Computed values

Formula, Symmetry, Case, Functional, Remark, Energy of substitution [eV]
In3Ga3Al2Sb8, Cm, "Si substituting for Ga (site 1 of 3), 1 in 9", PBEsol, doubtful, 1.03
ordered AlTeCl0.5I0.5, Cm, "Ti_Al defect (next to 1 Cl), 1-in-12 replacement", r²SCAN+D3(BJ), -, -0.07
Ni3Ta2Zn, P6_3/mmc, "W_Ta defect, 1-in-12 replacement", HSE06, "doubtful: the cells may differ in a second way, such as a distortion that only some of them made, so their differences needn't come from the stated change", 0.32
Cu3GeMg2, P6_3/mmc, "Fe_Cu defect, 1-in-18 replacement", r²SCAN, -, 0.71
GeS2, I-42d, "Fe substituting for Ge, 1 in 16", LDA, doubtful: it includes the strain energy of another functional's geometry, 1.36
MnMoNbTa, P4mm, "Cr_Mn defect, 1-in-8 replacement", SevenNet-l3i5 (machine-learned potential), -, 0.42
PuRu2Si2, I4/mmm, "Ge_Si defect, 1-in-10 replacement", r²SCAN, doubtful: it includes the strain energy of another functional's geometry, 0.57
AgCu2Ni3Sn2, P-4m2, "Pt_Ag defect, 1-in-4 replacement", SevenNet-l3i5 (machine-learned potential), -, -1.06
PbB2Se4, I422, "P substituting for Se, 1 in 16", PBEsol, -, 1.47
Cr4MoPt, F-43m, "Mn_Cr defect, 1-in-16 replacement", MACE-MPA-0 (machine-learned potential), -, 0.05
Pb3S3Se2Sn2, Cm, "Sb_Se defect (next to 6 Pb), 1-in-6 replacement", WC, doubtful: it includes the strain energy of another functional's geometry, 2.08
La3Sb, Pm-3m, "Si_Sb defect, 1-in-8 replacement", PET-OMAD-S (machine-learned potential), -, 1.21
ordered In0.5Al0.5P0.5Sb0.5, Pmc2_1, "Ge_Sb defect, 1-in-8 replacement", r²SCAN, doubtful, 0.61
C3Hf3NZr, Cm, "P_N defect (next to 3 Hf and 3 Zr), 1-in-6 replacement", HSE06, -, 2.43
B3 BeSe, -, "Te_Be defect, 1-in-27 replacement", r²SCAN, doubtful, 5.56
Al2BInP4, R3m, "Si_Al defect (site 1 of 2), 1-in-8 replacement", PBEsol, -, 1.21
ordered PbS0.4Se0.2Te0.4, C2, "Bi_S defect (site 1 of 2), 1-in-6 replacement", HSE06, doubtful: it includes the strain energy of another functional's geometry, 2.07
Ca2MgPd4Sb3, P-4m2, "Sr_Ca defect, 1-in-8 replacement", r²SCAN, -, -0.21
ordered Hf0.6Ti0.4Se1.6Te0.4, -, "Cl_Se defect (site 1 of 8) in a sheet, 1-in-16 replacement", LDA, doubtful: it includes the strain energy of another functional's geometry, -1.09
RuSn2, I4/mcm, "Pt substituting for Sn, 1 in 16", HSE06, -, 0.66
ferroelectric LiO3Ta, -, "B_Li defect, 1-in-8 replacement", optB88-vdW, doubtful: it includes the strain energy of another functional's geometry, 4.07
Ca2IrNi4Sb3, C222, "Fe_Ni defect (site 3 of 3), 1-in-12 replacement", HSE06, doubtful: it includes the strain energy of another functional's geometry, -0.39
chalcostibite CuS2Sb, -, "Cr_Cu defect, 1-in-8 replacement", r²SCAN, -, 0.19
Heusler Co2MnSi, Fm-3m, "Zn_Co defect, 1-in-16 replacement", r²SCAN, -, 1.82